LiSb3O8 in P21/c, No. 14 was studied in DFT (r2SCAN), where its net magnetic moment μ equals 0.00 μB per atom.
AlAsO3 in P6322, No. 182 was studied in r2SCAN+rVV10, where its net magnetic moment μ equals 0.00 μB per atom.
rhombohedral NiLaO3 was studied in DFT (r2SCAN), where its net magnetic moment μ equals 0.20 μB per atom.
Na2SrGeS4 in Fmm2 was studied in DFT (r2SCAN), where its net magnetic moment μ equals 0.00 μB per atom.
Bi7As9O23 in P1 was studied in r2SCAN+rVV10, where its net magnetic moment μ equals 0.00 μB per atom.
wurtzite ZnO in P63mc, No. 186 was studied in r2SCAN+rVV10, where its net magnetic moment μ equals 0.00 μB per atom. When ZnO (P63mc) is measured, the saturation moment per atom is 0.0045 μB (298 K, defect-induced magnetism, 480 nm thick film, maximum versus thickness; bulk is diamagnetic, SQUID magnetometry).
Within hybrid DFT (HSE06), ZrMgHo2O6 in P21/c, No. 14 (remark: 4f moments left out) is found to have a net magnetic moment μ of 0.00 μB per atom.
Mn6Sc2O9 in P-31m was studied in DFT (r2SCAN), where its net magnetic moment μ equals 0.00 μB per atom.
Pt2Co in C2/m, No. 12 was studied in DFT (r2SCAN) (remark: the magnetic order is undecided), where its net magnetic moment μ equals 0.88 μB per atom.
Ta8CsSi8N20 in P-6m2, No. 187 was studied in DFT (r2SCAN) (remark: the magnetic order is undecided), where its net magnetic moment μ equals 0.05 μB per atom.
TiGeO4 in Cmcm, No. 63 was studied in hybrid DFT (HSE06), where its net magnetic moment μ equals 0.00 μB per atom.
Within r2SCAN+rVV10, Sc8Rb9O16 in Cmmm, No. 65 is found to have a net magnetic moment μ of 0.00 μB per atom.